[r2SCAN] Ga2Pt4Ca (space group I4/mmm), (111) slab: surface energy = 1.02 J/m2
[r2SCAN] PdV2O6 (space group P-1), (100) surface: surface energy = 0.68 J/m2
[r2SCAN+U] CrZrSbO6 (space group P42nm), (100) surface: surface energy = 1.48 J/m2
[r2SCAN] NaMg2Si3O9H (space group P-1), (011) slab: surface energy = 0.88 J/m2